Simulation summary

monoclinic zirconium(IV) molybdate (ZrMo₂O₈) (C2/m, No. 12)
functional: optB86b-vdW
energy of formation: -2.47 eV/atom

trigonal Sr₄Ni₃O₉ (P321, No. 150)
functional: r2SCAN
energy of formation: -2.13 eV/atom

monoclinic Zn₁₆HfTi₇O₃₂ (C2, No. 5)
functional: r2SCANh
energy of formation: -2.41 eV/atom

trigonal InSiTe₃ (P3̄1m, No. 162)
functional: rev-vdW-DF2
energy of formation: -0.19 eV/atom